Calculated properties

[r²SCAN+U+rVV10 shifted to the HSE06 gap] MgFeCl5 [C2/c]: photon energy hν at the 1 per micron onset of direct absorption = 3.03 eV, computed E_onset − Eg = 0.02 eV, photon energy hν at the 10 per micron onset of direct absorption = 3.11 eV, α at 589 nm (direct transitions only) = 0.00 per μm, η_max of an ideal 0.5 μm thick solar cell (direct transitions only) = 4.3 %
[r²SCAN] Bi2MgInO6 [R3]: DOS effective mass md* of the conduction band = 1.1 m₀, effective conduction band density of states (300 K) = 2.7e+19 cm⁻³, CB1–CB2 separation within the CBM spin channel = 3.98 eV, separation between the spin-up and spin-down conduction band minima = 3.33 eV, mh = 3.8 m₀, valence-band density-of-states effective mass = 9.9 m₀